1. LaOH in F-43m, (110) surface, 6.0 Å film: HSE12s (remark: doubtful: it includes the strain energy of another functional's geometry) surface energy per unit area 0.82 J/m^2
2. rhenium chromium oxide (ReCr2O6) in P42/mnm, (100) facet, 9.0 Å thick film: PBEsol+U (remark: doubtful: it includes the strain energy of another functional's geometry) surface energy per unit area 1.73 J/m^2
3. VTaNbC3 in I4mm, (110) surface, 6.5 Å film: MACE-MPA-0 (machine-learned potential) surface energy per unit area 1.67 J/m^2
4. Mg3Zn2 intermetallic in Immm, (100) facet, 8.8 Å thick film: PET-OMat-S (machine-learned potential) surface energy per unit area 0.74 J/m^2